{"formula": "monoclinic Ba2CuZnCr2F14", "sg": "No. 15", "xc": "r²SCAN+U", "field gradient Vzz (Ba) [×10²¹ V/m²]": -4.44, "field gradient's asymmetry (Ba)": 0.42, "quadrupole coupling size (Ba) [MHz]": 25.3, "highest NQR line (Ba) [MHz]": 13.0, "field gradient Vzz (Cu) [×10²¹ V/m²]": -23.4, "field gradient's asymmetry (Cu)": 0.40}
{"formula": "CoNiZn2", "sg": "P4/mmm", "xc": "r²SCAN", "field gradient Vzz (Co) [×10²¹ V/m²]": -2.27, "field gradient's asymmetry (Co)": 0.02, "quadrupole coupling size (Co) [MHz]": 23.1, "highest NQR line (Co) [MHz]": 4.94, "field gradient Vzz (Ni) [×10²¹ V/m²]": -1.39, "field gradient's asymmetry (Ni)": 0.41}
{"formula": "orthorhombic LaYRhPt", "sg": "No. 38", "xc": "r²SCAN", "field gradient Vzz (Rh) [×10²¹ V/m²]": -7.09, "field gradient's asymmetry (Rh)": 0.65}
{"formula": "orthorhombic Ca4NiGa3", "sg": "No. 25", "xc": "r²SCAN", "field gradient Vzz (Ni) [×10²¹ V/m²]": -1.75, "field gradient's asymmetry (Ni)": 0.81, "quadrupole coupling size (Ni) [MHz]": 6.87, "highest NQR line (Ni) [MHz]": 3.80}
{"formula": "Zr3Te4", "sg": "P63/m", "xc": "r²SCAN+rVV10", "field gradient Vzz (Zr) [×10²¹ V/m²]": 3.48, "field gradient's asymmetry (Zr)": 0.53, "quadrupole coupling size (Zr) [MHz]": 14.8, "highest NQR line (Zr) [MHz]": 4.23}
{"formula": "triclinic C8H10KNO6S", "sg": "No. 2", "xc": "r²SCAN+rVV10", "field gradient Vzz (K) [×10²¹ V/m²]": -0.65, "field gradient's asymmetry (K)": 0.47, "quadrupole coupling size (K) [MHz]": 0.947, "highest NQR line (K) [MHz]": 0.490, "field gradient Vzz (N) [×10²¹ V/m²]": -6.17, "field gradient's asymmetry (N)": 0.52}
{"formula": "monoclinic Ti4W2Si3C3", "sg": "No. 15", "xc": "r²SCAN", "field gradient Vzz (W) [×10²¹ V/m²]": -5.66, "field gradient's asymmetry (W)": 0.33}
{"formula": "monoclinic Zr3Ni4Al2", "sg": "No. 12", "xc": "r²SCAN", "field gradient Vzz (Al) [×10²¹ V/m²]": 3.56, "field gradient's asymmetry (Al)": 0.16, "quadrupole coupling size (Al) [MHz]": 12.6, "highest NQR line (Al) [MHz]": 3.76}
{"formula": "triclinic LiCrBO3", "sg": "No. 2", "xc": "r²SCAN+U", "field gradient Vzz (Li) [×10²¹ V/m²]": 0.128, "field gradient's asymmetry (Li)": 0.32, "quadrupole coupling size (Li) [MHz]": 0.123, "highest NQR line (Li) [MHz]": 0.063, "field gradient Vzz (Cr) [×10²¹ V/m²]": 8.27, "field gradient's asymmetry (Cr)": 0.25}
{"formula": "tetragonal Hf2ZrFe3", "sg": "No. 123", "xc": "r²SCAN", "field gradient Vzz (Hf) [×10²¹ V/m²]": 3.27, "field gradient's asymmetry (Hf)": 0.00, "quadrupole coupling size (Hf) [MHz]": 266, "highest NQR line (Hf) [MHz]": 57.0, "field gradient Vzz (Zr) [×10²¹ V/m²]": 0.22, "field gradient's asymmetry (Zr)": 0.00}
{"formula": "monoclinic RbTl3Br6", "sg": "No. 14", "xc": "r²SCAN+rVV10", "field gradient Vzz (Rb) [×10²¹ V/m²]": 3.07, "field gradient's asymmetry (Rb)": 0.62, "quadrupole coupling size (Rb) [MHz]": 9.92, "highest NQR line (Rb) [MHz]": 5.27}
{"formula": "tetragonal K2PdBr4", "sg": "No. 123", "xc": "r²SCAN+rVV10", "field gradient Vzz (K) [×10²¹ V/m²]": 0.33, "field gradient's asymmetry (K)": 0.68, "quadrupole coupling size (K) [MHz]": 0.483, "highest NQR line (K) [MHz]": 0.259, "field gradient Vzz (Br) [×10²¹ V/m²]": 36.3, "field gradient's asymmetry (Br)": 0.10}